HfO2 in Pca21, Y on Hf's site next to interstitial H, in its lowest form at each charge
functional: HSE06 hybrid DFT
remark: the supercell may bias an open shell's anisotropy; not checked against measurements
slope of defect formation energy vs. (001) biaxial tensile strain, charge state +1, Fermi level at VBM: -146 meV/%
strain sensitivity of the charged-state formation energy at the VBM, q = +1, uniaxial tensile stress along [100], signed per unit tensile strain: -25 meV/%

carbon dangling bond (three silicon neighbors) with added fluorine near the interface between SiO$_{2}$ and the polar faces of 4H-SiC (model 3), 0.9 Å into the 4H-SiC from its (000-1) carbon-face interface with SiO$_{2}$ (interface 2)
functional: HSE06 hybrid DFT
remark: one site in one model; the site was built around H, so may be tight; a lower structure may be missing; not checked against measurements
F binding energy at fixed charge state q = 0 (free-atom reference, positive = bound): 3.41 eV
binding energy with respect to free atomic fluorine (positive when bound) for E$_{F}$ at the valence band edge of 4H-SiC: 3.41 eV
E$_{bind}$(F) (isolated-atom reference, exothermic positive, E$_{F}$ at midgap of 4H-SiC): 3.41 eV
energy cost of removing the bound F as a free atom with E$_{F}$ at the conduction band edge of 4H-SiC: 2.24 eV

Hf$_{0.75}$Zr$_{0.25}$O$_{2}$ in the tetragonal P42/nmc phase with 6.25% silicon substitution on the cation sublattice, σ = 0, single SQS configuration, Hf$_{23}$Zr$_{7}$Si$_{2}$O$_{64}$
functional: HSE06 hybrid DFT
remark: not checked against measurements; the tetragonal cell is distorted, and is tetragonal only on average
calculated band gap (counting any defect levels): 6.0 eV

SiH$_{3}$Cl* dissociation into SiH$_{3}$* and Cl* on Si-terminated NbSi$_{2}$(10-12) with 5.2 preadsorbed I atoms per nm², surface cell area 1.53 nm²
functional: r2SCAN+rVV10//rev-vdW-DF2
remark: not checked against measurements; the layer rearranges into a higher form than its reference, and a lower one may exist; an adsorbed state may be short-lived
reaction energy E$_{rxn}$, non-interacting separate adsorbates: -0.74 eV

amorphous gallium zinc oxide with an atomic Ga:Zn ratio of 1:1, Zn atom (bonded to 4 O; 3.66 Å from the defect) at an O vacancy holding two H (charge +2; as one H on metal and a hydroxyl; the missing O was bonded to 1 Ga and 2 Zn; nearest metals Ga at 1.7 Å, Zn at 2.1 Å, Zn at 2.1 Å, Zn at 2.9 Å and Zn at 3.8 Å)
functional: LAK on r2SCAN geometries
remark: such values missed their lab check; a learned potential made the glass
electric quadrupole interaction constant C_Q(⁶⁷Zn): 23.5 MHz

amorphous In-Ga-Zn oxide (In:Ga:Zn = 5:1:6), In atom (with a share of the trapped electrons; neighbours O at 2.09, 2.09, 2.20 and 2.47 Å; nearest metal Zn at 2.66 Å; 1.92 Å from the defect) at an O vacancy holding one H (charge -1; as H on metal; the missing O was bonded to 2 In and 2 Zn; nearest metals Zn at 1.8 Å, In at 1.9 Å, In at 1.9 Å, Zn at 2.5 Å and Zn at 3.1 Å)
functional: HSE06 ΔSCF on r2SCAN geometries
remark: not checked against measurements; a learned potential made the glass; the structure isn't a minimum in HSE06; metals trap two of the electrons, and in HSE06 such forms are almost never as stable as charge +1; without the cell's charged background, about 0.2 eV higher per unit of positive charge
indium 3d core-level binding energy minus its mean value in the film without defects: 0.07 eV

In-Ga-Zn oxide (amorphous, 1:3:2 metal atomic ratio), In atom (bonded to 5 O; 3.98 Å from the defect) at an O vacancy (charge +2; the missing O was bonded to 2 In and 1 Ga; nearest metals In at 2.2 Å, Ga at 2.8 Å, In at 3.0 Å, Zn at 3.2 Å and Ga at 3.3 Å)
functional: r2SCAN meta-GGA
remark: such values missed their lab check, which had only other elements; a learned potential made the glass
nuclear quadrupole interaction constant C_Q(¹¹⁵In): 256 MHz
EFG asymmetry parameter η: 0.69

(2×2)-O/Ru(0001) (0.25 ML, hcp hollow), surface O atom (bonded to Ru, and to Si of the adsorbate; 0.8 Å above the adsorbate-free surface's top heavy atom) beside reacted SiH3(NEt2) (split into C4H11NSi (on O and Ru) and 2 × H (on Ru)), adsorption density 0.99 nm⁻²
functional: r2SCAN ΔSCF on r2SCAN+rVV10 geometries
remark: its lab check passed, but had no case like this; other products may be lower
binding energy of the O 1s photoemission line (zero at the Fermi level, calibrated using one measured line): 529.21 eV